Compound, Space group, Functional, Calculated band gap [eV]
Mn3Sn2Sb, "Cmcm, orthorhombic", r2SCAN meta-GGA, 0.00
TlTaB2O6, Pmn21, HSE06 hybrid DFT, 5.09
Rb3Nb(O2)4, I-42m, HSE06 hybrid DFT, 4.65
Rb3Lu2Br9, "P-3m1, trigonal", r²SCAN+rVV10, 4.34